Simulation summary

| Crystal | Symmetry | System | Functional | Remark | Result |
|---|---|---|---|---|---|
| InB₂As₃ | P3̄m1 | - | PBE+D3 | - | calculated energy band gap 0.00 eV |
| GeSi₂N₄ | P2₁/m | - | DFT-PBE | - | mean atomic volume 11.3 Å3/atom |
| Si₂GeO₆ | C222 | -1.6% (001) biaxial strain | SevenNet-0 (machine-learned potential) | - | strain-induced change in total energy 2.805 meV per atom; avg. in-plane stress (+ = tension) -1.874 GPa |
| GeSi3 | R3m | +4.5% biaxial strain in the (0001) plane | DFT-PBE | - | strain along the (0001) plane normal -1.570 % |
| ScInAlN₃ | P3m1 | - | DFT (r2SCAN) | - | conduction-band effective mass 0.68 m0 |
| Sn₄S₃Se | Imm2 | - | rev-vdW-DF2 | - | mean atomic volume 24.8 Å3/atom |
| Zn₂SSe | P4̄m2 | - | DFT-PBEsol | - | mean atomic volume 20.7 Å3/atom |
| TiZrC2 | P4/mmm | - | rev-vdW-DF2 | without LO-TO splitting | maximum zone-center phonon frequency (no LO-TO splitting) 639 cm⁻¹ |